DFT results

When vanadium at the Si position next to Cl at the C position in 4H-SiC (4H polytype, charge +3, spin 1/2, on the quasi-cubic site of C and the quasi-cubic site of Si, about Cs symmetry, nucleus: C with 3 Si at 1.87 to 1.92 Å and 1 V at 1.88 Å, 1.88 Å from the atom with the most spin) is calculated with r2SCAN on HSE06 geometries (remark: in a test radical the isotropic part was over 25% off the all-electron value), the carbon-13 contact hyperfine coupling is -18.6 MHz and the dipolar ¹³C hyperfine coupling constant T (A∥ = a_iso + 2T) is -1.95 MHz.
When a substitutional Fe atom in cubic diamond (C) (charge +1, spin 1/2, about D2d symmetry, nucleus: C with 4 C at 1.51 to 1.55 Å, 2.56 Å from the atom with the most spin, mean of 8 alike) is calculated with r2SCAN on HSE06 geometries (remark: in a test radical the isotropic part was over 25% off the all-electron value), the carbon-13 contact hyperfine coupling is 4.40 MHz and the dipolar ¹³C hyperfine coupling constant T (A∥ = a_iso + 2T) is 1.37 MHz.